Calculated properties

Q: What does rev-vdW-DF2 give for the ScSi(010) slab with one As atom substituted at the Si site 0.4 Å below its Sc-terminated surface (axes c < a < b)?
A: The As height above the topmost atoms of the clean surface is 0.16 Å, the As offset from the lattice site is 0.56 Å, the shortest d(As–Sc) is 2.70 Å, the shortest d(As–Si) is 2.95 Å, the q_Bader(As) is -1.35 e and the maximum displacement of the host atoms is 0.07 Å.

Q: What does rev-vdW-DF2 give for As substituting for one Ru atom at a depth of 4.2 Å in Al/Ru-terminated RuAl(110)?
A: The As height above the topmost atoms of the clean surface is -4.01 Å, the As offset from the lattice site is 0.21 Å, the shortest d(As–Al) is 2.65 Å, the shortest d(As–Ru) is 2.73 Å, the q_Bader(As) is -0.92 e and the maximum displacement of the host atoms is 0.26 Å.

Q: What does rev-vdW-DF2 give for a substitutional As impurity at a lattice site 0.7 Å beneath the (10-10) surface of Ru (structural relaxation displaces arsenic from the site)?
A: The As height above the topmost atoms of the clean surface is 0.56 Å, the As offset from the lattice site is 1.24 Å, the shortest d(As–Ru) is 2.56 Å, the q_Bader(As) is -0.14 e and the maximum displacement of the host atoms is 0.05 Å.

Q: What does rev-vdW-DF2 give for a ferromagnetic Ni(111) slab with one As-for-Ni substitution 2.0 Å below the surface?
A: The As height above the topmost atoms of the clean surface is -1.96 Å, the As offset from the lattice site is 0.03 Å, the shortest d(As–Ni) is 2.47 Å, the q_Bader(As) is 0.02 e, the change in the slab's magnetic moment is -2.7 μB and the maximum displacement of the host atoms is 0.05 Å.